DFT results

Q: What does r²SCAN give for Nb12Ba4O19 (space group No. 139)?
A: The formation energy per atom is -2.68 eV atom⁻¹.

Task: estimate the r²SCAN result for GdCeO3F (space group No. 67).
Answer: formation energy per atom -3.83 eV atom⁻¹

Q: What does r²SCAN give for Sc3SiSb (space group I4/mmm)?
A: The formation energy per atom is -0.80 eV atom⁻¹.

Task: estimate the r²SCAN result for TcLi48O22N (space group No. 6).
Answer: formation energy per atom -1.65 eV atom⁻¹

Q: What does r²SCAN give for half-Heusler SnAuMn?
A: The formation energy per atom is -0.26 eV atom⁻¹.

Q: What does r²SCAN give for Cu6La2Ca (space group No. 191)?
A: The formation energy per atom is -0.15 eV atom⁻¹.

Q: What does r²SCAN give for Cs2Cu4TiMoTe4Se4 (space group C2)?
A: The formation energy per atom is -0.70 eV atom⁻¹.

Q: What does r²SCAN give for Ba2ScCl7 (space group P42/m)?
A: The formation energy per atom is -2.69 eV atom⁻¹.

Task: estimate the r²SCAN+U result for WBeO4 (space group No. 152).
Answer: formation energy per atom -2.44 eV atom⁻¹

Q: What does HSE give for Al2ZnCuLiS5 (space group No. 20)?
A: The formation energy per atom is -1.12 eV atom⁻¹.

Task: estimate the r²SCAN result for Ge31As12 (space group No. 155).
Answer: formation energy per atom 0.03 eV atom⁻¹

Task: estimate the r²SCAN result for Re5NbTa4 (space group No. 6).
Answer: formation energy per atom -0.24 eV atom⁻¹

Q: What does r²SCAN give for Al2ZnBeAs2Te2 (space group No. 113)?
A: The formation energy per atom is -0.53 eV atom⁻¹.

Q: What does r²SCAN give for Ba15V32O128As2Se15 (space group No. 6)?
A: The formation energy per atom is -2.29 eV atom⁻¹.

Q: What does r²SCAN give for Pd4Sr3H12 (space group No. 187)?
A: The formation energy per atom is -0.40 eV atom⁻¹.

Task: estimate the HSE result for FeZnYBaO5 (space group No. 99).
Answer: formation energy per atom -2.46 eV atom⁻¹

Task: estimate the r²SCAN+rVV10 result for In3CuSe5 (space group No. 1).
Answer: formation energy per atom -0.61 eV atom⁻¹

Q: What does HSE give for BiAgO3 (space group No. 148)?
A: The formation energy per atom is -0.49 eV atom⁻¹.

Q: What does HSE give for lambda-SmBO3?
A: The formation energy per atom is -3.18 eV atom⁻¹.

Q: What does r²SCAN give for SnAl3In2Sr5 (space group No. 187)?
A: The formation energy per atom is -0.50 eV atom⁻¹.

Task: estimate the r²SCAN result for SnRu4Ge2Si (space group No. 1).
Answer: formation energy per atom -0.25 eV atom⁻¹

Q: What does r²SCAN give for VTaB2 (space group No. 63)?
A: The formation energy per atom is -0.89 eV atom⁻¹.

Q: What does r²SCAN give for Nb4CuNa3O12 (space group No. 148)?
A: The formation energy per atom is -2.57 eV atom⁻¹.

Q: What does r²SCAN give for Ti2KCO2 (space group No. 194)?
A: The formation energy per atom is -2.11 eV atom⁻¹.